DFT results

| crystal | symmetry | case | theory | workfunction [eV] |
|---|---|---|---|---|
| BaAu | Cmcm, #63 | (150) surface | r²SCAN | 2.34 |
| Zr₂Ag₂Al | P3̄m1, #164 | (0001) surface | r²SCAN | 3.43 |
| TiBeSi | Pnma, #62 | (101) surface | r²SCAN | 4.88 |
| OsGe₂ | C2/m, #12 | (110) surface | r²SCAN+rVV10 | 4.84 |
| YZr2NbSnC3 | P63mc | (10-10) surface | r²SCAN | 3.31 |
| BaTb2Rh3Ir3 | P-3m1 | (0001) surface | r²SCAN | 2.18 |
| HfCo₃B₂ | P6/mmm, #191 | (112̄2) surface, no spin | r²SCAN | 4.28 |
| Sc2SiAs | Cmcm | (101) surface | r²SCAN+rVV10 | 4.10 |
| CrW2N3 | Cmcm | (116) surface | r²SCAN | 4.10 |
| HgCd₂ | P3̄m1, #164 | (101̄0) surface | r²SCAN+rVV10 | 4.01 |
| ZrFeCo | Imma, #74 | (121) surface | r²SCAN | 3.97 |
| Er₆Pd₂Pt | P6̄2m, #189 | (101̄0) surface | r²SCAN+rVV10 | 3.03 |
| Ti₈Ga₂C₄Bi₃ | R3m, #160 | (0001) surface | r²SCAN | 4.32 |
| Nb3HC2O | P-3m1 | (0001) surface | r²SCAN | 5.50 |
| Co2MnGe | Fm-3m | (110) surface | r²SCAN | 4.63 |
| Ba₆PtBi₂ | Immm, #71 | (001) surface | r²SCAN+rVV10 | 2.19 |
| BaAuAs | P63/mmc | (10-12) surface | r²SCAN | 3.09 |
| RbY₂Sc₂Hf₂B₁₀O₂ | P6̄m2, #187 | (0001) surface | r²SCAN | 2.58 |
| Mo₅Ga | P3̄m1, #164 | (123̄2) surface | r²SCAN | 4.18 |
| Li₅Bi₄S₉ | I4/mmm, #139 | (101) surface | r²SCAN+rVV10 | 5.02 |
| In₃Te₂Se₂ | C2/m, #12 | (001) surface | r²SCAN+rVV10 | 4.69 |
| TiFeCo2 | P4/mmm | (111) surface | r²SCAN | 3.80 |
| Sc2Cu2Ag | I4/mmm | (110) surface | r²SCAN | 3.69 |
| Sc₂Hf₂TaSi₃ | Cmcm, #63 | (011) surface | PBEsol | 3.80 |